Computed values

Within r2SCAN+D3(BJ), triclinic ordered PtS1.5Te0.5 in #1 is found to have a mean atomic volume of 20.0 A^3/atom. Within GAM, a Mg(Zr)⁰ center in cubic MgZrCu4 in #216 (24-atom simulation cell) is found to have a density of states within about 0.4 eV of the Fermi energy of 0.483 states/eV per atom. Within GGA-PBEsol, hexagonal ordered Ba0.5Ca0.5S(11-20) in #194 (film 6.2 angstroms in thickness) is found to have a calculated Eg^dir of 1.883 eV. A neutral Sn vacancy in PdSnSe4 in C2/m (36-atom cell, from the pure elements) was studied in LAK (remark: doubtful: it includes the strain energy of another functional's geometry), where its energy of formation equals 2.67 eV. Within GGA-PBEsol, monoclinic Mg4PdAg2Sn in #12 is found to have a lattice constant a of 8.049 Å, a unit cell dimension b of 4.681 Å, a c-axis lattice parameter of 8.209 Å, a density ρ of 6.098 g/cm3, a mean nearest-neighbour (NN) spacing of 2.746 Å and a mean bond length at the Sn site for 14-fold coordination of 3.133 Å. trigonal LaPtSbO6(11-20) in #149 (film 7.9 angstroms in thickness) was studied in GGA-PBEsol, where its surface energy per unit area equals 1.49 J m-2. 4H-BaCrO3 in P63/mmc was studied in GGA-PBEsol (remark: not the ground state), where its density of states within about 0.4 eV of the Fermi energy equals 0.441 states/eV per atom, its spin polarisation in the vicinity of the Fermi level equals 88.66 % and its highest spin moment of any atom equals 1.677 Bohr magnetons. Within SG4, a Mo(Pt) center in CaF2-type PtAl2 (substituted fraction x = 1/16) is found to have a substitutional energy of 4.34 eV.